| Compound | Case | Method | Remark | net GPC (Ru, 200 °C) [atoms/nm²] |
|---|---|---|---|---|
| Ru thermal ALD on Ru(0001) with Ru(chd)(CO)3 as the precursor and N2O as the co-reactant | doses: 10 Pa for 2 s then 100 Pa for 10 s, with 5 s purges, chd: 1,3-cyclohexadiene | a mean-field microkinetic model on RPBE//rev-vdW-DF2 (worse than guessing on published processes) | this model missed its lab check; the model has no sink for the precursor's carbon, so any that stays limits growth; unlimited, CVD-like growth from an endless supply of gas, with solid C favoured | 150 |